DFT results

| formula | system | functional | mean Sr–O_carboxyl distance [Å] | average strontium–water bond length [Å] | number of H-bonds donated by the solute to the outer waters | number of H-bonds accepted by the solute from the outer waters |
|---|---|---|---|---|---|---|
| aqueous-phase [Sr(C2H3O2)(H2O)8]+ | capped square antiprismatic, singlet, ligand bound by 1 carboxyl O; ligand, in any protonation state: acetate | B3LYP-D4/C-PCM with 12 explicit outer waters | 2.707 | 2.710 | 13 | 5 |